DFT results

tetragonal LaAg3Zn5 (P4/mmm, tetragonal), without spin polarization
functional: r²SCAN
theoretical density: 7.94 g/cm³
energy of cohesion: 2.37 eV atom⁻¹
total DOS at the Fermi energy: 0.357 per eV per atom